Calculated properties

TiAs (space group P6_3/mmc), -1.5% [1-100] uniaxial strain, lateral dimensions fixed by PBE => density of states within about 0.2 eV of the Fermi energy 0.451 states/eV per atom, ΔE vs. the undeformed cell 2.333 meV atom⁻¹, uniaxial stress σ (positive in tension) -2.823 GPa
rock-salt GeS (space group Fm-3m) by PBEsol => shear modulus (VRH average) 54.10 GPa, Young's modulus E in the Hill approximation 129.9 GPa, c11 199.9 GPa, c12 8.45 GPa, c44 36.20 GPa, VRH Poisson's ratio 0.200
TiV (space group Pmmn) by PBE (remark: doubtful: it includes the strain energy of another functional's geometry) => E_f 0.16 eV/atom
GaAlO3 (space group R-3), at 12 GPa by PET-OMAD-S (machine-learned potential) => mean atomic volume 8.7 A^3/atom